Simulation summary

We ran DFT-HSE06 on interstitial H near the amorphous Al₂O₃/β-Ga₂O₃(2̄01) interface (0.2 Å into the β-Ga2O3 from interface 1, bonded to 1 O at charge +1, bonded to 3 Al at charge -1) (remark: one site in one model; one charge is only metastable; includes a wider rearrangement of the stack; not converged with the cell's size; this method missed its lab check) and found that its E(+1/0) − E_V(β-Ga₂O₃) is 5.83 eV, its transition level below conduction band of β-Ga2O3 (+1/0) is -1.63 eV, its ε(+1/0) − E_VBM, a-Al₂O₃ is 5.14 eV, its conduction band minimum of amorphous Al₂O₃ minus the (+1/0) charge transition level is 0.29 eV, its E(+1/-1) − E_V(β-Ga₂O₃) is 4.30 eV and its transition level below conduction band of β-Ga2O3 (+1/-1) is -0.11 eV.
We ran TASK on an O vacancy with added N near the interface of amorphous SiO₂ on β-Ga₂O₃(2̄01) (1.0 Å into the β-Ga2O3 from interface 1) (remark: one site in one model; the passivant doesn't stay bonded at the defect; includes a wider rearrangement of the stack; the same calculation in HSE06 missed its lab check) and found that its E(+5/+4) − E_V(β-Ga₂O₃) is 0.15 eV and its E(+4/-1) − E_V(β-Ga₂O₃) is 1.11 eV.